DFT results

Compound, System, Functional, Force pulling the I back (at 22.79 fs) [eV/Å], Force pulling the I back (at 49.19 fs) [eV/Å], Force pulling the I back (at 79.99 fs) [eV/Å], Force pulling the I back (at 123.99 fs) [eV/Å], Force pulling the I back (at 183.39 fs) [eV/Å]
Si(111):H (1 H per top Si) after H → I exchange at 5.2 sites/nm², "recoil ejection of I from the surface, outermost I atom with 1 I-Si bond to the surface, 3.7 eV recoil along the outward surface normal, 1.15 nm² cell, 0 K, single trajectory", r2SCAN molecular dynamics, 1.86, 1.88, 1.65, 0.68, 0.16